Calculated properties

At the ωB97M-V//ωB97X-D3(BJ) level, ion-pair production in the gas phase (e + InF3(CO) → InF2(CO)⁺ + F⁻ + e) (remark: not checked against measurements) shows a thermochemical onset at 0 K of 9.50 eV.
According to DFT-PBEsol, tellurium-doped Hf0.5Zr0.5O2 in the polar Pca2_1 phase, Te on 12.5% of cation sites (unstressed, disorder represented by a single Hf14Zr14Te4O64 quasirandom cell) has an average clamped static dielectric constant of 28.3, a static dielectric constant along the long a axis at fixed strain of 28.4, a static dielectric constant along b at fixed strain of 30.3 and a κ along the polar axis c (static, fixed strain) of 26.1.
According to DFT (r2SCAN), an O atom (bonded to 3 In and 1 Zn; 3.12 Å from the defect) (the lower in coupling of 2 such) at an O vacancy holding one H (charge +1; as H on metal; the missing O was bonded to 3 In and 1 Zn; nearest metals In at 2.0 Å, In at 2.4 Å, In at 2.5 Å, Zn at 2.9 Å and In at 3.4 Å) in amorphous 5:1:3 indium-gallium-zinc oxide (remark: such values missed their lab check; a learned potential made the glass; the structure isn't a minimum in HSE06) has a ¹⁷O C_Q of -2.67 MHz and a η (EFG) of 0.61.
According to r2SCAN+rVV10, the band of the bend of OH bonded to two Hf (the highest in wavenumber of 5 such; one mode per cell) at the reacting site before the step O-H* + O-HfCl3* → (O)2HfCl2* + HCl (earlier: HfCl4 binds at O-H and loses Cl as HCl) on hydroxylated monoclinic HfO2(-111), with 2.3 terminal OH and 2.3 bridging OH per nm² (1.3 nm² cell) (remark: such values missed their lab check in r2SCAN+rVV10) has a harmonic normal-mode frequency of 1093 cm^-1 and a vibrational wavenumber in the harmonic approximation with hydrogen exchanged for deuterium of 791 cm^-1.
According to B3LYP-D4/C-PCM, the first intermediate along the reaction coordinate for breaking the Si-N bond of Si(NH2)2F-NHSiH3 (a cluster representing silicon nitride) with HF2⁻ in aqueous medium (3 further explicit waters, etchant at 1 mol/L, associative path; at this point: adduct) has a r(Si–N_leaving) of 1.724 Å.
At the r2SCAN+rVV10 level, Cu4 cluster adsorbed on the bare (100) surface of distorted cubic TaN (most stable structure located, not reacted with the substrate) (remark: this method missed its lab check; the slab's magnetism may be an artefact; a soft, vacancy-free slab, unlike the real crystal) shows an island binding energy per atom with respect to well-separated adatoms (> 0 if bound) of 0.74 eV, an E_detach (one atom to an isolated adatom) of 1.07 eV, an excess energy per atom relative to the bulk metal of 1.01 eV, an average binding energy per atom of the supported cluster, free-atom reference (positive = bound) of 3.13 eV and an energy required to break up into separate 2- and 2-atom clusters on the surface of 0.99 eV.
At the ωB97M-V//ωB97X-D3(BJ) level, the gas-phase dissociation Zr(CH2tBu)Cl3 → Zr(CH2tBu)Cl2 + Cl (remark: not checked against measurements) shows a bond dissociation energy D_0 of 5.10 eV.
At the r2SCAN+rVV10 level, the reaction Si-O + H2O → Si-OH + H-O of one molecule with one Si-O bond in amorphous ZrSiO4 network (one bond selected for low product energy, r = 1.62 Å, CN(attacked Si) = 4 O, CN(leaving O) = 1 Si + 2 Zr, angles to the bond at the leaving atom 90° and 171°) (remark: a learned potential made the glass; other bonds change too; the attacked bond doesn't fully break) shows a ZPE correction to the reaction energy (from the gas-phase molecule and pristine glass) of 0.11 eV.
According to HSE06 on r2SCAN geometries, interstitial O at the 30° Shockley partial in Ge (Fd-3m) (Burgers vector 1/6⟨112⟩, line along ⟨110⟩, glide plane (111), core structure: glide set, with its core atoms paired along the line, one defect per 16.1 Å of line) (remark: the same calculation in r2SCAN missed its lab check in Si; an electronic state is unsure) has a segregation energy to the dislocation for charge state 0, sign chosen so that positive means attraction of 0.83 eV.
At the a mean-field microkinetic model on RPBE//rev-vdW-DF2 (worse than guessing on published processes) level, thermal ALD of CoSi2 on Si-terminated CoSi2(111) using Co(acac)3 followed by Si3H8 (doses: 10 Pa for 2 s then 100 Pa for 10 s, with 5 s purges, acac: acetylacetonate) (remark: this model missed its lab check; growth from the precursor alone may be false; the model has no sink for the precursor's carbon, so any that stays limits growth; no growth of CoSi2; that may be false, as this functional puts deposition too far uphill; not yet steady) shows a net Co growth per cycle at 400 °C of 0.00 atoms/nm² and a net Si growth per cycle at 400 °C of 0.028 atoms/nm².
According to rev-vdW-DF2, dmap adsorbed on Ni(111) (dmap: 1-dimethylamino-2-propoxide) (remark: this method missed its lab check) has a reaction energy of formation from gaseous CH4, H2O, NH3 and H2 of 3.11 eV.
At the DFT (r2SCAN) level, Ru substituting for Al at the Σ3 (112)[1-10] symmetric tilt grain boundary in CsCl-type RuAl (substituting on the most open Al site, one antisite atom per 0.87 nm²) (remark: not checked against measurements; the host has moments that may be an artifact) shows a solute segregation energy, referenced to a substitutional site in bulk RuAl (negative values favour segregation) of -0.98 eV.
According to ωB97M-V//PBE0-D3(BJ), the gas-phase reaction TaCl3(NMe2)2 → TaCl2(NMe2)2 + Cl has a bond dissociation enthalpy at 298 K of 369.7 kJ/mol, a ΔrG (298 K, 1 bar) of 330 kJ/mol, a ΔrG (500 K, 1 bar) of 303 kJ/mol and a ΔrG (700 K, 1 bar) of 276 kJ/mol.
At the HSE06 on r2SCAN geometries level, an O atom (neighbours Zn at 2.02 Å (which has 4 O), Zn at 2.11 Å (3 O), In at 2.21 Å (5 O), In at 2.29 Å (5 O); 2.33 Å from the defect) at an O vacancy (charge +1; the missing O was bonded to 1 In and 3 Zn; nearest metals Zn at 1.7 Å, Zn at 2.3 Å, Zn at 2.4 Å, In at 2.6 Å and Zn at 3.3 Å) in amorphous In-Zn oxide (In:Zn = 1:5) (remark: a learned potential made the glass; this form is never the stable one in HSE06) shows a s-channel spin population in the atom's projector augmented-wave sphere of 0.010 electrons and an atomic p spin population (PAW sphere) of 0.085 electrons.
According to HSE06 + Boltzmann transport with a constant mean free path, ZrAs (Fm-3m) (r2SCAN structure) (remark: the same calculation in r2SCAN missed its lab check; the lattice has imaginary phonons at 295 K in one or more functionals) has a low-field ordinary Hall constant at 295 K (positive if hole-like) of -1.81 ×10⁻¹⁰ m³/C.
At the r2SCAN+rVV10 level, a C atom (in C10H24MoN3; bonded to 3 H and N; one of 2 alike) of reacted Mo(NtBu)2(NMe2)2 (split into C10H24MoN3 (on Mo) and C2H6N (on Mo)) on pristine molybdenum (110) substrate (at a coverage of 0.65/nm²) (remark: other products may be lower) shows a smallest bonded C–H distance of 1.09 Å, a maximum C–H bond length of 1.11 Å, a d(C–N) of 1.44 Å and a Δz above the uppermost heavy atom of the adsorbate-free surface of 3.4 Å.